crystal	space group	functional	remark	E_mix (ref. Rb2SrSe2O8 and Cs2SrSe2O8, both R-3m) [meV atom⁻¹]
CsRbSrSe2O8	R3m	DFT (r2SCAN)	doubtful: the cell and its end members may not have kept one structure	4.116